At the scalar-relativistic LDA level, an isolated pair of neutral Mn and Ru atoms (lowest electronic state found, spin-unrestricted) (remark: unlike r2SCAN's) shows a net number of unpaired spins (1.3 Å apart) of 1 and a net number of unpaired spins (1.6 Å apart) of 1.
At the scalar-relativistic PBE0 level, an isolated Ar⁰–Te⁰ atom pair (spin-polarized (unrestricted), lowest state found) (remark: unlike r2SCAN's) shows a net number of unpaired spins (0.3 Å apart) of 0.00 and a net number of unpaired spins (0.9 Å apart) of 0.00.
At the scalar-relativistic CCSD(T) level, an isolated V⁰–I⁰ atom pair (spin-polarized (unrestricted), lowest state found) (remark: unlike r2SCAN's) shows a net number of unpaired spins (1.5 Å apart) of 2 and a net number of unpaired spins (1.6 Å apart) of 2.
At the scalar-relativistic r²SCAN level, an isolated Na⁰–In⁰ atom pair (spin-polarized (unrestricted), lowest state found) shows a net number of unpaired spins (0.2 Å apart) of 0.00, a net number of unpaired spins (0.25 Å apart) of 0.00, a net number of unpaired spins (0.3 Å apart) of 0.00, a net number of unpaired spins (0.35 Å apart) of 0.00, a net number of unpaired spins (0.4 Å apart) of 2 and a net number of unpaired spins (0.45 Å apart) of 0.00.
According to scalar-relativistic r²SCAN, an isolated Se⁰–Hg⁰ atom pair (spin-polarized (unrestricted), lowest state found) has a net number of unpaired spins (1.1 Å apart) of 0.00, a net number of unpaired spins (1.2 Å apart) of 0.00, a net number of unpaired spins (1.3 Å apart) of 0.00, a net number of unpaired spins (1.4 Å apart) of 0.00, a net number of unpaired spins (1.5 Å apart) of 0.00 and a net number of unpaired spins (1.6 Å apart) of 0.00.
At the scalar-relativistic r²SCAN level, an isolated Sc⁰–In⁰ atom pair (spin-polarized (unrestricted), lowest state found) shows a net number of unpaired spins (2.2 Å apart) of 4.
At the scalar-relativistic Hartree-Fock level, an isolated pair of neutral Ar and Mo atoms (lowest electronic state found, spin-unrestricted) (remark: unlike r2SCAN's) shows a net number of unpaired spins (0.6 Å apart) of 2 and a net number of unpaired spins (1.8 Å apart) of 6.
According to scalar-relativistic r²SCAN, an isolated K⁰–Sr⁰ atom pair (spin-polarized (unrestricted), lowest state found) has a net number of unpaired spins (1.3 Å apart) of 1, a net number of unpaired spins (1.4 Å apart) of 1, a net number of unpaired spins (1.5 Å apart) of 1, a net number of unpaired spins (1.6 Å apart) of 1, a net number of unpaired spins (1.8 Å apart) of 1 and a net number of unpaired spins (2 Å apart) of 1.
According to scalar-relativistic r²SCAN, an isolated Cu⁰–Y⁰ atom pair (spin-polarized (unrestricted), lowest state found) has a net number of unpaired spins (2 Å apart) of 2.
At the scalar-relativistic r²SCAN level, an isolated pair of neutral Na and Hg atoms (lowest electronic state found, spin-unrestricted) shows a net number of unpaired spins (0.25 Å apart) of 3, a net number of unpaired spins (0.3 Å apart) of 3, a net number of unpaired spins (0.35 Å apart) of 3, a net number of unpaired spins (0.4 Å apart) of 3, a net number of unpaired spins (0.45 Å apart) of 3 and a net number of unpaired spins (0.5 Å apart) of 3.
At the scalar-relativistic r²SCAN level, an isolated Cl⁰–Te⁰ atom pair (spin-polarized (unrestricted), lowest state found) shows a net number of unpaired spins (1.2 Å apart) of 1, a net number of unpaired spins (1.3 Å apart) of 1, a net number of unpaired spins (1.4 Å apart) of 1, a net number of unpaired spins (1.5 Å apart) of 1, a net number of unpaired spins (1.6 Å apart) of 1 and a net number of unpaired spins (1.8 Å apart) of 1.
At the scalar-relativistic r²SCAN level, an isolated pair of neutral Cr and As atoms (lowest electronic state found, spin-unrestricted) (remark: spin-contaminated, so the true ground state's may differ) shows a net number of unpaired spins (1.1 Å apart) of 1, a net number of unpaired spins (1.8 Å apart) of 3, a net number of unpaired spins (2 Å apart) of 3 and a net number of unpaired spins (2.2 Å apart) of 3.
According to scalar-relativistic r²SCAN, an isolated Sb⁰–Re⁰ atom pair (spin-polarized (unrestricted), lowest state found) has a net number of unpaired spins (0.4 Å apart) of 2, a net number of unpaired spins (0.5 Å apart) of 2, a net number of unpaired spins (0.6 Å apart) of 0.00, a net number of unpaired spins (0.7 Å apart) of 0.00, a net number of unpaired spins (0.8 Å apart) of 0.00 and a net number of unpaired spins (0.9 Å apart) of 0.00.
According to scalar-relativistic r²SCAN, an isolated He⁰–Ga⁰ atom pair (spin-polarized (unrestricted), lowest state found) has a net number of unpaired spins (0.7 Å apart) of 1, a net number of unpaired spins (0.8 Å apart) of 1, a net number of unpaired spins (0.9 Å apart) of 1, a net number of unpaired spins (1 Å apart) of 1, a net number of unpaired spins (1.1 Å apart) of 1 and a net number of unpaired spins (1.2 Å apart) of 1.
According to scalar-relativistic ωB97M-V, an isolated Al⁰–Ba⁰ atom pair (spin-polarized (unrestricted), lowest state found) (remark: unlike r2SCAN's) has a net number of unpaired spins (0.8 Å apart) of 3, a net number of unpaired spins (0.9 Å apart) of 3 and a net number of unpaired spins (1 Å apart) of 3.
At the scalar-relativistic r²SCAN level, an isolated Br⁰–Zr⁰ atom pair (spin-polarized (unrestricted), lowest state found) shows a net number of unpaired spins (0.3 Å apart) of 1, a net number of unpaired spins (0.35 Å apart) of 1, a net number of unpaired spins (0.4 Å apart) of 1, a net number of unpaired spins (0.45 Å apart) of 3, a net number of unpaired spins (0.5 Å apart) of 1 and a net number of unpaired spins (0.6 Å apart) of 1.